{"formula": "non-crystalline InGaZnO4", "case": "24 Zn atoms, sample 8, generated by quenching, no defect introduced", "xc": "r2SCAN", "remark": "not checked against measurements; a learned potential made the glass", "average initial-state Zn 1s binding energy shift of the 19 atoms coordinated by 4 O, relative to the average over all Zn atoms [eV]": -0.02, "average initial-state Zn 1s binding energy shift of the 4 atoms coordinated by 5 O, relative to the average over all Zn atoms [eV]": -0.11}